{"formula": "N3 Nb1 Ta2", "sg": "#174", "case": "neutral missing tantalum atom (v_{Ta}) (3-fold site), 36-atom cell", "xc": "r2SCAN", "electronic DOS in a window of about ±0.4 eV centered on the Fermi energy [states/eV per atom]": 0.211}
{"formula": "Al3 Cu1", "sg": "#12", "case": "germanium at the aluminum position (Ge_{Al}) (next to 9 Al and 3 Cu), 1 in 27", "xc": "PET-OMAD-S (machine-learned potential)", "ΔE_sub [eV]": 0.3}
{"formula": "Ge2 Sn1", "sg": "#164", "case": "bismuth at the tin position (Bi_{Sn}), 1 in 8", "xc": "revTPSS", "remark": "doubtful: it includes the strain energy of another functional's geometry", "ΔE_sub [eV]": 0.7}
{"formula": "Ge1 Si1 Ti2 (010) surface", "sg": "#12", "case": "5.5 Å film", "xc": "PBEsol", "electronic DOS in a window of about ±0.2 eV centered on the Fermi energy [states/eV per atom]": 0.925}
{"formula": "CdSnIBr3", "sg": "Cm", "xc": "LDA", "remark": "doubtful: it includes the strain energy of another functional's geometry", "enthalpy of formation [eV per atom]": -1.0}
{"formula": "spinel MnIn₂O₄", "xc": "PBEsol", "remark": "not the ground state", "enthalpy of formation [eV per atom]": -1.5}
{"formula": "Hf4 S5 Se3", "sg": "#8", "case": "two-dimensional structure, 1 layer", "xc": "PBE+D3(BJ)", "⟨dNN⟩ [Å]": 2.571, "out-of-plane distance between the outermost atoms [Å]": 3.251, "length of lattice vector a [Å]": 7.332, "unit-cell parameter b [Å]": 12.69}
{"formula": "2H-WSSe", "sg": "P63mc", "xc": "r2SCAN+D3(BJ)", "atomic volume [Å3/atom]": 19}
{"formula": "Al3 In1 N4", "sg": "#156", "xc": "RPBE", "remark": "doubtful: it includes the strain energy of another functional's geometry", "enthalpy of mixing ΔH_mix from the P63mc end members AlN and InN [meV atom⁻¹]": 102.4}
{"formula": "dhcp Co (0001) surface", "case": "6.0 Å film", "xc": "PBEsol", "calculated bandgap energy [eV]": 0.0, "measured": "bulk Co (A1, Fm-3m): band gap 0 eV (metallic, no gap)"}
{"formula": "Cd1 Hg1 I8 Mg2", "sg": "#6", "xc": "PBE+D3", "effective mass of electrons [m_0]": 0.38}
{"formula": "4H-SiC", "case": "antimony at the silicon position (Sb_{Si}) (site 1 of 2), 1 in 16", "xc": "r2SCAN+D3(BJ)-ATM", "ΔE_sub [eV]": 5.2}
{"formula": "Ge3 Si1 (112̄0) surface", "sg": "#156", "case": "12.0 Å film, hydrogen-capped", "xc": "revPBE", "electron affinity [eV]": 3.3}
{"formula": "Hf1 O4 Zr1", "case": "film, in (010) orientation,, about 10 Å thick (on the ordered crystal's own axes), with Se for the outermost O", "xc": "rSCAN", "VBM depth below vacuum [eV]": 6.8}
{"formula": "B2 CoAl", "sg": "Pm-3m", "xc": "PBEsol", "compression modulus [GPa]": 194, "measured": "bulk modulus 162 GPa (CsCl type)"}
{"formula": "Mg1 Se2 Zn1 (112̄0) surface", "sg": "#160", "case": "4.1 Å film", "xc": "PBEsol", "calculated bandgap energy [eV]": 2.7}
{"formula": "Bi1 Ge1 Sb3 Se8 Sn1", "case": "two-dimensional structure", "xc": "PBEsol", "mixing enthalpy ΔH_mix with respect to SnGeBi₄Se₈ and SnGeSb₄Se₈ in the same 2D structure [meV atom⁻¹]": 2.347}
{"formula": "Pb1 Sr1 (010) surface", "sg": "#63", "case": "12.2 Å film", "xc": "PET-MAD-S 1.6 (machine-learned potential)", "γ_surf [J/m²]": 0.3}
{"formula": "C1 Hf1 Si1 Ti1 (100) surface", "sg": "#31", "case": "9.1 Å film", "xc": "PBEsol", "γ_surf [J/m²]": 2.3}
{"formula": "Al2 As3 Ga1", "sg": "#71", "xc": "LDA", "enthalpy of formation [eV per atom]": -0.2}
{"formula": "Ag2 O8 Re1 Tc1", "sg": "#82", "case": "neutral missing silver atom (v_{Ag}) (site 1 of 2), 24-atom cell", "xc": "HSE06", "calculated max. energy gap near EF [eV]": 2.596, "calculated HOMO-LUMO gap [eV]": 0.119, "total magnetization of the cell [Bohr magnetons]": 1, "largest atomic spin magnetic moment [Bohr magnetons]": 0.261}
{"formula": "S3 Se1 Sn1 Ti1", "sg": "#156", "case": "bismuth at the selenium position (Bi_{Se}), 1 in 4", "xc": "PET-OMat-S+D3(BJ) (machine-learned potential)", "ΔE_sub [eV]": 1.7}
{"formula": "Se5 Te3", "sg": "#221", "xc": "LAK", "enthalpy of formation [eV per atom]": 0.3}
{"formula": "Mg1 S1", "sg": "#186", "case": "neutral missing magnesium atom (v_{Mg}) (site 2 of 4), 48-atom cell", "xc": "LAK", "total magnetization of the cell [Bohr magnetons]": 2, "largest atomic spin magnetic moment [Bohr magnetons]": 0.320}